formula; system; method; remark; result
SiOCH model surface of methylated a-SiO2 (2.8 Si-CH3/nm², 1.4 OH/nm²); reaction O-H* + SiH3(NSi2H6) → O-SiH2(NSi2H6)* + H2, 1.45 nm² cell, gas at 10 Pa; transition-state theory on ωB97M-V//r2SCAN+rVV10; "r2SCAN+rVV10 missed its lab check on sticking probabilities; one patch of a glass that a learned potential made; the slab may have a lower form; with estimated vibrations"; "log10 of the net rate per site in s⁻¹, ignoring competing reactions (150 °C) -11.6; log10 of the net rate per site in s⁻¹, ignoring competing reactions (250 °C) -9.6; log10 of the net rate per site in s⁻¹, ignoring competing reactions (350 °C) -8.3; log10 of the net rate per site in s⁻¹, ignoring competing reactions (450 °C) -7.3"
bare W(110) slab; reaction Ru(PhEt)(Et-chd) → Ru(PhEt)* + Et-chd* (Ru(PhEt)(Et-chd) = (1-ethyl-1,4-cyclohexadiene)(ethylbenzene)ruthenium), 1.13 nm² cell, gas at 10 Pa; transition-state theory on r2SCAN+rVV10; "this method missed its lab check on sticking probabilities; crowded by its periodic images; from a constrained structure, not a true saddle; the adsorbed molecule has a nearly broken bond; with estimated vibrations"; "log10 of the net rate per site in s⁻¹, ignoring competing reactions (150 °C) 3.8; log10 of the net rate per site in s⁻¹, ignoring competing reactions (250 °C) 4.1; log10 of the net rate per site in s⁻¹, ignoring competing reactions (350 °C) 4.1; log10 of the net rate per site in s⁻¹, ignoring competing reactions (450 °C) 4.0"
amorphous Al2O3 with 7.2 OH/nm²; "reaction Mo(C6H6)2 → Mo(C6H6)* + C6H6 at a full inhibitor layer of aniline (bound by aniline + OH* → C6H6N* + H2O; 4.5 per nm²), less one molecule per cell,, 1.11 nm² cell, gas at 10 Pa"; transition-state theory on r2SCAN+rVV10; "not checked against measurements; a structure isn't fully relaxed; from a constrained structure, not a true saddle; one patch of a glass that a learned potential made; the constraint may raise the top; the slab has a lower form; with estimated vibrations"; "log10 of the net rate per site in s⁻¹, ignoring competing reactions (150 °C) -50.9; log10 of the net rate per site in s⁻¹, ignoring competing reactions (250 °C) -41.0; log10 of the net rate per site in s⁻¹, ignoring competing reactions (350 °C) -34.2"
amorphous HfO2 with 6.7 OH/nm²; "reaction O-[C6H11]* + MoCl5 → O-MoCl4* + [C6H11]Cl at a full inhibitor layer of 3-hexyne (bound by hexyne + H* → C6H11*; 2.5 per nm²), less one molecule per cell,, 1.19 nm² cell, gas at 10 Pa"; transition-state theory on optB88-vdW//r2SCAN+rVV10; "not checked against measurements; one patch of a glass that a learned potential made; with estimated vibrations"; "log10 of the net rate per site in s⁻¹, ignoring competing reactions (250 °C) -3.3; log10 of the net rate per site in s⁻¹, ignoring competing reactions (400 °C) -2.9; log10 of the net rate per site in s⁻¹, ignoring competing reactions (550 °C) -2.8"
bare Ru(0001) slab; "reaction Hf(NMe2)4 → C8H23HfN4* + H* (by C-H scission; Hf(NMe2)4 = tetrakis(dimethylamido)hafnium) at a full inhibitor layer of hexafluoroacetylacetone (enol) (bound by Hhfac → C5HO2F6* + ½ H2; 2.5 per nm²), 1.57 nm² cell, gas at 10 Pa"; transition-state theory on optB88-vdW//r2SCAN+rVV10; "not checked against measurements; a product has no bond to the surface, and might desorb; assumes that the H is carried off; the inhibitors move aside, over an unknown barrier; with estimated vibrations"; "log10 of the net rate per site in s⁻¹, ignoring competing reactions (150 °C) -2.5; log10 of the net rate per site in s⁻¹, ignoring competing reactions (250 °C) -3.3; log10 of the net rate per site in s⁻¹, ignoring competing reactions (350 °C) -3.8"
bare Cu(111) slab; reaction MoO2Cl2 → MoO2Cl* + Cl*, 0.88 nm² cell, gas at 10 Pa; transition-state theory on rev-vdW-DF2//r2SCAN+rVV10; "this method missed its lab check on sticking probabilities; the product can fall back, so it assumes a further step that takes 1 s"; "log10 of the net rate per site in s⁻¹, ignoring competing reactions (150 °C) 0.9; log10 of the net rate per site in s⁻¹, ignoring competing reactions (250 °C) -1.8; log10 of the net rate per site in s⁻¹, ignoring competing reactions (350 °C) -3.6; log10 of the net rate per site in s⁻¹, ignoring competing reactions (450 °C) -4.8"
a-Si3N4 with 4.3 NH2/nm² and 4.3 NH/nm²; "reaction toluidine → C7H8N* + H* (by N-H scission, opening one of the surface's Si-N bonds; toluidine = p-toluidine), 1.16 nm² cell, gas at 10 Pa"; transition-state theory on ωB97M-V//r2SCAN+rVV10; "r2SCAN+rVV10 missed its lab check on sticking probabilities; its edge-sharing tetrahedra may be unusually reactive; one patch of a glass that a learned potential made; the slab has a lower form"; "log10 of the net rate per site in s⁻¹, ignoring competing reactions (150 °C) -10.6; log10 of the net rate per site in s⁻¹, ignoring competing reactions (250 °C) -8.9; log10 of the net rate per site in s⁻¹, ignoring competing reactions (350 °C) -7.8; log10 of the net rate per site in s⁻¹, ignoring competing reactions (450 °C) -7.0"
bare Mo(110) slab; "reaction C4H9S* + H2O → BuSH + OH* at a full inhibitor layer of butanethiol (bound by BuSH → C4H9S* + ½ H2; 5.9 per nm²), 1.54 nm² cell, gas at 10 Pa"; transition-state theory on optB88-vdW//r2SCAN+rVV10; "r2SCAN+rVV10 missed its lab check on layers' densities and losses; a higher saddle may lie on the way; the loss may only thin the layer"; "log10 of the net rate per site in s⁻¹, ignoring competing reactions (150 °C) -11.8; log10 of the net rate per site in s⁻¹, ignoring competing reactions (250 °C) -8.2; log10 of the net rate per site in s⁻¹, ignoring competing reactions (350 °C) -5.8; log10 of the net rate per site in s⁻¹, ignoring competing reactions (450 °C) -4.1"